{"formula": "InGa2AlPN3", "sg": "Cm", "xc": "MACE-MPA-0 (machine-learned potential)", "cell volume per atom [Å³ per atom]": 14.4}
{"formula": "TiCoNi2Si2", "sg": "P2_1/m", "xc": "PET-OMat-S (machine-learned potential)", "remark": "without LO-TO splitting", "ω_max(Γ) [cm-1]": 434}
{"formula": "Al5P2As2Sb", "sg": "Cm", "case": "(010) face, 6.0 Å thin film", "xc": "optB86b-vdW", "remark": "doubtful: it includes the strain energy of another functional's geometry", "surface energy [J/m2]": 0.95}
{"formula": "beta-silyl rubidium", "case": "neutral vacant H site (site 1 of 2), supercell size: 30 atoms", "xc": "HSE06", "computed width of the largest electronic gap close to EF [eV]": 1.924, "computed energy separation between the highest filled and lowest empty states [eV]": 1.924, "total magnetic moment per cell [Bohr magnetons]": 1, "highest spin moment of any atom [Bohr magnetons]": 0.080}
{"formula": "Hf3RhAu2Al3", "sg": "P-62m", "case": "(10-10) face, 5.8 Å thin film", "xc": "r2SCAN", "surface energy [J/m2]": 2.12}
{"formula": "SrCa2O3", "sg": "P-3m1", "case": "substitutional Se on the O site (next to 3 Ca and 3 Sr), substituted fraction x = 1/12", "xc": "LMBJ", "computed width of the largest electronic gap close to EF [eV]": 4.535, "computed energy separation between the highest filled and lowest empty states [eV]": 4.535}
{"formula": "Sc4TiAs5", "case": "(100) film, film thickness ~8 Å, {310}-oriented with respect to the parent cubic axes, Mg in place of the outermost Sc", "xc": "HSE06", "electronic DOS in a window of about ±0.2 eV centered on the Fermi energy [states/eV per atom]": 0.067}
{"formula": "ScRuPtSn", "sg": "I-4m2", "case": "(100) face, 10.7 Å thin film", "xc": "HSE06", "remark": "doubtful: it includes the strain energy of another functional's geometry", "surface energy [J/m2]": 1.78}
{"formula": "ZrTiSe4", "sg": "P2/m", "case": "Ce substituting for Ti, 1 in 4", "xc": "optPBE-vdW", "remark": "doubtful: the average over energy may be far from the value at the Fermi level itself, and can even change the other way", "electronic DOS in a window of about ±0.4 eV centered on the Fermi energy [states/eV per atom]": 0.514}
{"formula": "Y6Ga2O", "sg": "Fm-3m", "xc": "vdW-DF2", "remark": "doubtful: it includes the strain energy of another functional's geometry", "ΔHf [eV per atom]": -0.84}
{"formula": "CuBiS2", "sg": "Fdd2", "case": "(100) face, 7.6 Å thin film", "xc": "HISS", "ionisation energy [eV]": 5.00}
{"formula": "TaSn", "sg": "P2_13", "case": "(001) face, 5.4 Å thin film", "xc": "r2SCAN+SOC", "surface energy [J/m2]": 1.32}
{"formula": "cadmium diarsenide (CdAs2)", "sg": "I4_122", "case": "substitutional Sc on the Cd site, substituted fraction x = 1/8", "xc": "r2SCAN", "unit cell dimension a [Å]": 8.049, "c-axis lattice parameter [Å]": 4.711, "⟨d⟩ from the doped site to its 4 NNs [Å]": 2.712, "volume change per atom [%]": 0.020}
{"formula": "Ca2Pt2In3Sn", "sg": "Cm", "case": "substitutional Na on the Ca site (next to 8 In, 3 Pt and 2 Sn), substituted fraction x = 1/8", "xc": "r2SCAN+SOC", "electronic DOS in a window of about ±0.4 eV centered on the Fermi energy [states/eV per atom]": 0.349}
{"formula": "Co2Ni2Cu3", "sg": "Cm", "xc": "PBEsol", "net spin moment [μB per atom]": 0.56}
{"formula": "Ge2Si2C", "sg": "Imm2", "xc": "r2SCAN", "electronic DOS in a window of about ±0.4 eV centered on the Fermi energy [states/eV per atom]": 0.078}